Simulation summary

Calculations on Al4Sb3As [P-43m] with SevenNet-0 (machine-learned potential) yield a shear modulus (Hill average) of 19.95 GPa, a Young's modulus (Hill average) of 53.13 GPa, a highest zone-centre vibration of the computed cell of 315.0 cm⁻¹ and an energy of mixing from AlAs and AlSb in the F-43m structure of 13.26 meV/atom.
Calculations on Hf3ZrTi2N6 [Pm] with PET-OMat-S (machine-learned potential) yield a shear modulus (Hill average) of 139.3 GPa, a Young's modulus (Hill average) of 352.0 GPa, a highest zone-centre vibration of the computed cell of 565.7 cm⁻¹, an energy of mixing from HfTiN2 and HfZrN2 in the P2/m structure of 10.49 meV/atom, a Poisson's ratio (Hill average) of 0.264 and a longitudinal speed of sound in a polycrystal of 6.580 km/s.
With MACE-MPA-0 (machine-learned potential), we obtain for PtCo2Fe [Pmmm] a shear modulus (Hill average) of 73.55 GPa, a Young's modulus (Hill average) of 195.3 GPa, a Poisson's ratio (Hill average) of 0.328, a longitudinal speed of sound in a polycrystal of 4.861 km/s, a transverse speed of sound in a polycrystal of 2.460 km/s and an elastic Debye temperature of 352.9 K.
With MACE-MPA-0 (machine-learned potential), we obtain for Sn3CSi20 [P3m1] a shear modulus (Hill average) of 36.71 GPa, a Young's modulus (Hill average) of 94.59 GPa, an elastic constant C11 of 130.6 GPa, an elastic constant C12 of 51.93 GPa, an elastic constant C13 of 42.04 GPa and an elastic constant C33 of 136.8 GPa.
Calculations on In3GaAs2Sb2 [Fmm2] with PBE yield a shear modulus (Hill average) of 23.75 GPa, a Young's modulus (Hill average) of 60.36 GPa, a highest zone-centre vibration of the computed cell of 208.9 cm⁻¹, an energy of mixing from In2AsSb and Ga2AsSb in the P-4m2 structure of 6.364 meV/atom, a Poisson's ratio (Hill average) of 0.271 and a Vickers hardness (empirical estimate) of 3.587 GPa.
With PET-OMat-S+D3(BJ) (machine-learned potential), we obtain for WMoS2Se2 [Pm] a shear modulus (Hill average) of 37.37 GPa, a Young's modulus (Hill average) of 93.20 GPa and a Poisson's ratio (Hill average) of 0.247.
Calculations on GeSi3C3Sn [P3m1] with PET-OMat-S (machine-learned potential) yield a shear modulus (Hill average) of 80.86 GPa, a Young's modulus (Hill average) of 201.0 GPa, an elastic constant C11 of 221.2 GPa, an elastic constant C12 of 68.93 GPa, an elastic constant C13 of 75.98 GPa and an elastic constant C33 of 300.8 GPa.
With LDA, we obtain for Ga2In2SbP3 [Cmm2] a shear modulus (Hill average) of 35.49 GPa, a Young's modulus (Hill average) of 90.92 GPa, a highest zone-centre vibration of the computed cell of 326.8 cm⁻¹, an energy of mixing from In4SbP3 and Ga4SbP3 in the P-43m structure of 20.87 meV/atom, a Poisson's ratio (Hill average) of 0.281 and a Vickers hardness (empirical estimate) of 5.359 GPa.